r2SCAN molecular dynamics gives one impact of a neutral 6.8 eV Xe atom on clean Pt(111) surface (incident at 30° from the normal, on a line that passes 0.83 Å from Pt at the top and 1.94 Å from Pt at the top, slab at 0 K, depths below the host's highest atom, negative above it) (remark: one trajectory, not a mean) a potential energy change at 1.3 fs of -0.07 eV, a potential energy change at 24 fs of -0.11 eV, a potential energy change at 44.4 fs of -0.06 eV, a potential energy change at 65.1 fs of 0.34 eV, a potential energy change at 87.2 fs of 2.22 eV and a potential energy change at 103.4 fs of 4.03 eV.
DFT (r2SCAN) predicts that Na_i in amorphous ZnSnO3 (charge +1, mean over cells' lowest sites) (remark: a learned potential made the glass) has a Bader charge of Na of 0.87 e and a total magnetic moment of 0 Bohr magnetons.
DFT (r2SCAN) gives an O atom (bonded to 1 Ga and 3 Zn; 2.72 Å from the defect) at interstitial H (charge -1; as a hydroxyl; nearest metals Ga at 2.5 Å, Ga at 2.6 Å, Zn at 2.6 Å, Ga at 2.8 Å and Zn at 2.9 Å) in amorphous InGaZnO4 generated with a cooling rate of 270 K/ps (remark: not checked against measurements; a learned potential made the glass; it may ionize in a larger cell; metals trap two of the electrons, and in HSE06 such forms are almost never as stable as charge +1; without the cell's charged background, about 0.2 eV higher per unit of positive charge; with the core hole its sign may differ) an initial-state chemical shift of the O 1s binding energy from its mean in the defect-free film of 0.36 eV and an initial-state O 1s core-level binding energy shift relative to the same atom in the defect-free structure of 0.51 eV.
LAK on r2SCAN geometries gives an O atom (bonded to 3 In at 2.11 to 2.16 Å) in amorphous In-Ga-Zn oxide (In:Ga:Zn = 5:1:3) (defect-free, quenched sample 1) (remark: such values missed their lab check; a learned potential made the glass) a C_Q(¹⁷O) of 2.03 MHz.